PBE run on PtCd2 (Fm-3m), on the lattice of PtGa2 finished: bulk modulus = 223 GPa
PBE run on orthorhombic FePtNi6 (Pmm2), -0.5% (001) biaxial strain finished: density of states N(E) averaged over approximately E_F ± 0.2 eV = 1.301 states/eV per atom, degree of spin polarisation around E_F = -72.25 %, largest atomic spin magnetic moment = 2.927 μ_B, energy difference ΔE with respect to the unstrained lattice = 0.579 meV atom⁻¹, average in-plane stress (tensile positive) = -1.585 GPa
SCAN run on tetragonal CrB (I41/amd), applied [110]–[001] shear of +4.5% finished: density of states N(E) averaged over approximately E_F ± 0.2 eV = 0.502 states/eV per atom
GLLB-SC run on orthorhombic FeB2 (Pnma), -2% (010) biaxial strain finished: calculated electronic band gap = 0.68 eV